Computed values

GeO2 on Ge(001), Ge atom (bonded to 1 H at 1.66 Å and 4 Ge at 2.43 to 2.78 Å; bonded to the added H; 6.8 Å into the Ge from the interface) at interstitial H (charge -1; 7.8 Å into the Ge from the interface) in a stack / r2SCAN ΔSCF on HSE06 geometries (remark: atoms' shifts narrowly missed their lab check; one small model of the interface) / Ge 2p core-level shift (CLS) referenced to the same atom in the defect-free cell -0.49 eV